[ωB97M-V//ωB97X-D3(BJ)] gas-phase ion-pair process e⁻ + AlCl(NH2) → AlCl⁺ + NH2⁻ + e⁻ (remark: not checked against measurements): reaction threshold energy from thermochemistry at 0 K = 10.91 eV
[rev-vdW-DF2] β-Si3N4(0001) with 6.0 NH2/nm² and 6.0 NH/nm², band of the scissor of NH2 bonded to Hf and Si (one mode per cell) at the reacting site after the step N-H* + Hf(NMe2)4 → N-Hf(NMe2)3* + HNMe2, computational cell 1.5 nm² in area (remark: not checked against measurements; the product may have lower forms): IIR per cell (E ⊥ surface) = 3.9 km/mol
[rev-vdW-DF2//r2SCAN+rVV10] OH-terminated amorphous Al2O3 (7.2 OH nm⁻²), reaction C4H12NOSi* + H2O → C4H13NOSi + OH* at a full inhibitor layer of bis(dimethylamino)dimethylsilane (bound by SiMe2(NMe2)2 + H* → SiC4H12N* + C2H7N; 1.8 per nm²), 1.11 nm² of surface per supercell (remark: r2SCAN+rVV10 missed its lab check on layers' densities and losses; one patch of a glass that a learned potential made; the slab has a lower form): activation energy from the adsorbed state = 1.14 eV, energy of the transition state with respect to the separated reactants = 0.44 eV, adsorbed-product state energy with respect to the isolated reactants = 0.43 eV, ΔE_rxn (separated reactants → separated products) = 0.95 eV, gaseous product desorption energy = 0.51 eV
[r2SCAN+rVV10] La-doped wurtzite Al0.75Sc0.25N with La on 16.7% of cation sites, (0001) film biaxially strained by 0%, one Al28Sc12La8N48 SQS, P reversal in 48 f.u., lowest path found, path unconstrained: volume per cation at the transition state = 25.95 Å^3, ratio of lattice constants c/a at the transition state = 1.574, calculated E_gap (at the transition state) = 2.39 eV
[PBE0-D3(BJ)] gas-phase reaction GeI4 + NH3 → GeI3(NH2) + HI (remark: not checked against measurements): reaction enthalpy at 298 K = 67.5 kJ/mol, ΔS_rxn at 298 K and 1 bar = 25 J/(mol K)
[PBEsol + a Boltzmann size-effect model] δ-Ni2Al3, single-crystalline, specularity parameter p = 0, average over crystal orientations (remark: not checked against measurements; its bulk resistivity comes from a calculation that missed its lab check): film resistivity ρ at t = 5 nm, T = 295 K = 17.7 μΩ cm, film resistivity ρ at t = 10 nm, T = 295 K = 12.0 μΩ cm, film resistivity ρ at t = 20 nm, T = 295 K = 8.78 μΩ cm, film resistivity ρ at t = 50 nm, T = 295 K = 6.63 μΩ cm
[r2SCAN on r2SCAN+rVV10 geometries] bare 4H-SiC(11-20), surface Si atom (bonded to 4 C; 1.5 Å below the surface's top heavy atom; one of 8 alike): ground-state QTAIM charge of Si = 2.77 e, Bader charge on core-ionised Si, counting the hole's positive charge = 1.78 e, full span of initial-state Si 2p3/2 XPS shifts within the set of like atoms (highest − lowest) = 0.17 eV
[B2GP-PLYP-D3(BJ)//ωB97X-D3(BJ)] gas-phase dissociative electron attachment e⁻ + AlMe2(NH2) → AlMe(NH2) + CH3⁻ (remark: not checked against measurements): reaction threshold energy from thermochemistry at 0 K = 3.55 eV